Simulation summary

transition state of the gas-phase ligand exchange MoH2(EtCp)2 + SiH3N(CH3)2 → MoH(N(CH3)2)(EtCp)2 + SiH4, singlet reaction channel / ωB97X-D3(BJ) / Mo-H distance (breaking bond): 2.22 Å / Mayer bond order (MBO) of the Mo–H bond being broken: 0.28 / Si-N distance (breaking bond): 1.90 Å / Mayer bond order (MBO) of the Si–N bond being broken: 0.67 / length of the developing molybdenum–nitrogen bond: 2.24 Å / Mayer bond order of the forming Mo-N bond: 0.41